* trigonal Fe5Si (space group P-3m1), (11-20) face, slab thickness = 5.9 Å: PET-OMat-S (machine-learned potential) surface energy 2.35 J/m2
* monoclinic Y2I3 (space group C2/m), V_I^{0} (site 3 of 3), 30-atom cell, I-rich growth conditions: r2SCAN+D3(BJ) defect formation energy 3.68 eV
* rhombohedral lithium chromate (space group R-3), F_O (site 3 of 4), substitution level 1/24: HSE06 computed widest gap near the Fermi level 2.760 eV, computed gap between filled and empty levels 2.760 eV, net spin moment of the cell 1 μB, largest spin moment on one atom 0.809 μB
* tetragonal Cs2IrClBr5 (space group I4mm), (100) face, slab thickness = 7.4 Å: PBEsol computed band gap 0.00 eV
* ThSi2-type yttrium disilicide (space group I41/amd), Ti_Y, substitution level 1/10: r2SCAN+rVV10 substitution energy 2.10 eV
* beta-zinc molybdate, As_Zn, substitution level 1/4: HSE06 lattice constant a 4.753 Å, lattice constant b 5.738 Å, lattice constant c 5.029 Å, mean distance from the doped site to its 6 nearest neighbours 2.239 Å, change in volume per atom 3.896 %
* rhombohedral Sc2AsSb (space group R-3m), Te_Sb, substitution level 1/7: r²SCAN density of states within about 0.4 eV of the Fermi level 0.191 states/eV per atom
* PtCu2Al2 (space group P3m1), (11-20) surface, 6.1 Å film: HISS+SOC work function 4.67 eV
* monoclinic Sc6BiSe3 (space group P21/m): PET-OMat-S (machine-learned potential) volume 22.9 Å³/atom
* hP16-tungsten triboride (space group P63/mmc), W_i^{0}, 48-atom simulation cell: r²SCAN density of states within about 0.4 eV of the Fermi level 0.218 states/eV per atom
* tetragonal FeCo5 (space group P4/mmm), (110) face, slab thickness = 10.4 Å: HSE06 (remark: doubtful: the run may have ended in a false, metastable or unconverged electronic or spin state) density of states within about 0.2 eV of the Fermi level 0.273 states/eV per atom, spin polarisation near the Fermi level -31.67 %
* rhombohedral Co6Pd (space group R-3m), Ni_Co (site 1 of 3), 16.7% Ni substitution: WC density of states within about 0.4 eV of the Fermi level 1.139 states/eV per atom, spin polarisation near the Fermi level -68.54 %, net spin moment of the cell 9.435 μB, largest spin moment on one atom 1.768 μB
* tetragonal cadmium selenide (space group P42/mnm), (001) face, slab thickness = 10.8 Å: LDA electron affinity 4.79 eV; vs experiment: CdSe (hexagonal, P63mc): electron affinity 4.95 eV
* rhombohedral La3Ir2 (space group R-3): r²SCAN lattice constant a 8.913 Å, lattice constant c 17.51 Å
* tetragonal Mg2ZnO3 (space group P42/mmc), Cd_Zn, substitution level 1/8: r²SCAN lattice constant a 5.586 Å, lattice constant c 5.634 Å, mean distance from the doped site to its 4 nearest neighbours 2.168 Å, change in volume per atom 1.361 %
* monoclinic RbLiZnO2 (space group C2/m): HSE06 computed smallest direct gap 3.814 eV